1. (100)-oriented RbBiSb surface in C2/m, monoclinic: r2SCAN surface energy γ 0.19 J/m²
2. (010)-oriented Mg₂InSbTe₂ surface in Pmn2₁, orthorhombic: r2SCAN+rVV10 surface energy γ 0.45 J/m²
3. CdAlSiAs3 in P21, (100) surface: r2SCAN surface energy γ 0.57 J/m²
4. (102)-oriented Ga₄Bi₃As surface in I-42m, tetragonal: r2SCAN surface energy γ 0.44 J/m²
5. (110)-oriented ordered K₀.₂₅Na₀.₇₅TaSi₂O₇ surface in P1, triclinic: r2SCAN surface energy γ 1.37 J/m²
6. TlSn2Br5 in I4/mcm, (001) surface: r2SCAN+rVV10 surface energy γ 0.21 J/m²
7. (110)-oriented TiSn₇O₁₆ surface in Immm, orthorhombic: r2SCAN surface energy γ 1.38 J/m²
8. (131)-oriented LuTiTaO₆ surface in P2₁/c, monoclinic: r2SCAN surface energy γ 1.33 J/m²
9. (112)-oriented GaZr₂NbO₈ surface in I-42m, tetragonal: r2SCAN surface energy γ 1.14 J/m²
10. (12-32)-oriented Ta₂VMn₃ surface in P-3m1, trigonal, spin-restricted: r2SCAN surface energy γ 3.52 J/m²
11. (110)-oriented YZn₂Ga surface in Cmcm, orthorhombic: r2SCAN surface energy γ 1.37 J/m²
12. (110)-oriented Na₂SbBr₅ surface in C2, monoclinic: r2SCAN+rVV10 surface energy γ 0.18 J/m²